* spinel-type Fe2AlO4: DFT-r2SCAN energy of formation -2.14 eV per atom
* RuGe0.625Si0.375 (P213), disordered solid solution: DFT-r2SCAN energy of formation -0.40 eV per atom
* SnVO2 (C2/m): r2SCAN+U energy of formation -1.83 eV per atom
* CaB2C2 (I4/mcm): DFT-r2SCAN energy of formation -0.43 eV per atom
* CaV2O4 (P21/c): r2SCAN+U energy of formation -2.81 eV per atom
* ordered Mg0.25Cd0.25Zn0.5Se (I-42m): r2SCAN+rVV10 energy of formation -0.94 eV per atom
* Ti3GeO7 (P21/m): DFT-r2SCAN energy of formation -2.89 eV per atom
* Y0.5Fe0.5Pd3 (Pm-3m), disordered solid solution: DFT-r2SCAN energy of formation -0.49 eV per atom